Calculated properties

crystal & space group & system & method & remark & result \\
\hline
Pt-Ni-Cu-Al compound PtNiCu₂Al₄ & Pmmm & -2% (001) biaxial strain & DFT (LDA) & - & density of states within about 0.2 eV of the Fermi energy 0.256 states/eV per atom \\
aluminum niobium oxide (AlNbO₄) & P-4m2 & - & DFT (r2SCAN) & doubtful & electron effective mass 0.77 m0 \\